Computed values

We ran r2SCAN+rVV10 on EuSr₂Na₃Sb₂As [Amm2] and found that its calculated direct band gap is 0.30 eV and its calculated energy gap including spin-orbit interaction is 0.08 eV.

We ran r²SCAN on Lu1 O13 Pb4 Sb3 [R3m] and found that its calculated direct band gap is 2.36 eV and its calculated energy gap including spin-orbit interaction is 1.63 eV.

When MnGe$_4$Se$_5$ [#79] is calculated with HSE, the calculated direct band gap is 1.17 eV.

We ran HSE on HgS$_2$O$_6$F$_2$ [#147] and found that its calculated direct band gap is 5.46 eV, its calculated energy gap including spin-orbit interaction is 4.78 eV and its calculated smallest direct gap including spin–orbit coupling (SOC) is 5.42 eV.

When BaF$_4$ [#166] is calculated with HSE, the calculated direct band gap is 3.13 eV and the calculated energy gap including spin-orbit interaction is 3.12 eV.

When HgAl2Se4 [Fd-3m] is calculated with r²SCAN, the calculated direct band gap is 0.95 eV and the calculated energy gap including spin-orbit interaction is 0.83 eV.

When BiCuF6 [R-3] is calculated with HSE, the calculated direct band gap is 2.20 eV and the calculated energy gap including spin-orbit interaction is 2.14 eV.

We ran HSE on Ca$_3$CoAl$_4$O$_{10}$ [#29] and found that its calculated direct band gap is 3.96 eV.